Simulation summary

Task: estimate the PET-OMat-S (machine-learned potential) result for a (100)-oriented surface of RuRh2Pt (I4/mmm) (thickness t = 3.8 Å).
Answer: E_surf 2.40 J/m^2

Task: estimate the r2SCAN+D3(BJ)-ATM result for Mg5Ta3N8 (R-3m).
Answer: density of states within about 0.4 eV of the Fermi energy 0.152 states/eV per atom

Task: estimate the DFT-PBEsol result for ordered Sc4CTe0.5Se0.5S (C2/m).
Answer: formation enthalpy -1.12 eV/atom

Q: What does r2SCAN+D3(BJ)-ATM+SOC give for the point defect Ge_i× in ordered La4Ge2.5Sn0.5 (I-4) (28-site supercell, all Δμ = 0 relative to the elemental phases) (remark: doubtful: it includes the strain energy of another functional's geometry)?
A: The ΔEf is 0.66 eV.

Q: What does r2SCAN+D3(BJ)-ATM give for In3AlGa3P2As5 (Cm)?
A: The mean atomic volume is 24.1 Å³ per atom.

Task: estimate the HISS result for a (101)-oriented surface of ThP2S6 (P42/m) (thickness t = 11.3 Å).
Answer: theoretical smallest direct gap 3.433 eV

Task: estimate the DFT-r2SCAN result for a (100)-oriented surface of CaTiN2 (Pmmn) (thickness t = 7.2 Å).
Answer: CBM depth below vacuum 1.93 eV

Task: estimate the r2SCAN+SOC result for ZrAu3 (Pmmn).
Answer: density of states within about 0.2 eV of the Fermi energy 0.452 states/eV per atom

Q: What does DFT-PBEsol give for the point defect C_i× in ScAg3Al2 (P63/mmc) (36-site supercell, all Δμ = 0 relative to the elemental phases)?
A: The ΔEf is 0.94 eV.

Task: estimate the DFT-r2SCAN result for Ti2Ni2AlBi (I-42d) (remark: without LO-TO splitting).
Answer: highest phonon wavenumber at q = 0 (without LO–TO splitting) 356 1/cm

Q: What does DFT-r2SCAN give for RuInPb (Imma) (remark: doubtful: the cell and its end members may not have kept one structure)?
A: The alloy formation enthalpy from the P4/mmm parent compounds RuIn2 and RuPb2 is 24.83 meV per atom.

Q: What does DFT (LDA) give for Cr2CoC (Pnma)?
A: The density of states within about 0.4 eV of the Fermi energy is 0.955 states/eV per atom.

Task: estimate the SOGGA result for the (11-20) surface of Ta7Mo (R-3m) (11.5 Å film).
Answer: density of states within about 0.2 eV of the Fermi energy 1.174 states/eV per atom

Task: estimate the DFT-PBEsol result for the point defect Vac_Cu× in ScCu2Si2 (I4/mmm) (25-atom supercell).
Answer: density of states within about 0.4 eV of the Fermi energy 0.273 states/eV per atom

Q: What does r2SCAN+D3(BJ) give for Ge substituting for C (site 3 of 3) in Ti8C5 (R-3m) (1 in 10) (remark: doubtful: the average over energy may be far from the value at the Fermi level itself, and can even change the other way)?
A: The density of states within about 0.4 eV of the Fermi energy is 0.504 states/eV per atom.

Task: estimate the DFT (LDA) result for a (11-20)-oriented surface of Sc2GeTe (P63/mmc) (thickness t = 4.0 Å) (remark: doubtful: it includes the strain energy of another functional's geometry).
Answer: E_surf 1.10 J/m^2